Computed values

B2PN (space group P4/mmm) was studied in DFT-PBE (remark: doubtful: the cell and its end members may not have kept one structure), where its energy of mixing from BP and BN in the Fm-3m structure equals 515.5 meV/atom.

Within DFT-PBEsol, orthorhombic CrCoCu (space group Imm2, no. 44) is found to have a volume of 10.7 Å³ per atom.

Within DFT-PBE, the (11-20) surface of hexagonal TlBi2 (space group P6/mmm, no. 191) (film thickness 5.8 Å) is found to have a mean distance to the nearest neighbour of 3.217 Å, a distance between the film's outermost nuclei of 2.585 Å and a shortest distance between two atoms of 3.093 Å.

Within DFT-PBEsol, orthorhombic InGa2P3 (space group Imm2, no. 44) is found to have a volume of 21.7 Å³ per atom.

Ti4HfRuC2N4 (space group C2) was studied in r²SCAN+SOC, where its computed band gap equals 0.00 eV.

The (010) surface of orthorhombic ordered Zr0.5Ti0.5Ge (space group Amm2, no. 38) (film thickness 5.8 Å) was studied in DFT-PBEsol (remark: doubtful: it includes the strain energy of another functional's geometry), where its surface energy equals 1.75 J/m².

tetragonal LiCaZr2Pt12 (space group I4/mmm, no. 139) was studied in DFT-PBE, where its computed band gap equals 0.00 eV.

Within DFT-r2SCAN, the (11-20) surface of MgCdZnO3 (space group P3m1) (6.3 Å film) (remark: doubtful: it includes the strain energy of another functional's geometry) is found to have a surface energy of 1.49 J/m².

Within DFT (LDA), a sheet of monoclinic ordered W0.25Mo0.75S2 (space group Pm, no. 6) (2-layer slab) (remark: doubtful) is found to have an electron affinity of 4.39 eV.

hexagonal AgAl (space group P-6m2, no. 187) was studied in DFT (LDA), where its density of states within about 0.4 eV of the Fermi level equals 0.236 states/eV per atom.

A Pb-on-In substitution in trigonal ordered In0.5Ga0.5Se (space group P-3m1, no. 164) (-1.2% equibiaxial strain parallel to (0001), Pb doping level 12.5%) was studied in PBE0 (remark: doubtful), where its net spin moment of the cell equals 0.001 μB and its largest spin moment on one atom equals 0.000 μB.

Within PET-MAD-S 1.6 (machine-learned potential), the (010) surface of PdAuSn8 (space group C222) (11.6 Å film) is found to have a surface energy of 0.41 J/m².

A neutral Te vacancy (site 1 of 3) in ZnCd5Te6 (space group P31m) (36-atom cell, from the pure elements) was studied in r²SCAN+D4 (remark: doubtful: it includes the strain energy of another functional's geometry), where its defect formation energy equals 2.68 eV.

Within DFT-PBEsol, triclinic Ga4Te3SSe2 (space group P1, no. 1) is found to have a volume of 27.3 Å³ per atom.

Within PET-MAD-S 1.6 (machine-learned potential), a neutral C vacancy (next to 2 Hf and 4 Zr) in cubic ordered Hf0.25Zr0.75C (space group Pm-3m, no. 221) (32-atom cell, chemical potentials of the pure elements) is found to have a defect formation energy of 1.16 eV.

Within DFT-PBE, the (11-20) surface of TaWMo (space group P3m1) (6.8 Å film) is found to have a surface energy of 3.00 J/m².